Calculated properties

Crystal & Space group & Case & Method & Remark & ΔE_f [eV] \\
\hline
CSi7 & Amm2, orthorhombic & neutral Si antisite on the C site (Si_C), 32-site supercell, μ_C at the C-rich limit & r2SCAN meta-GGA & doubtful: it includes the strain energy of another functional's geometry & -2.17 \\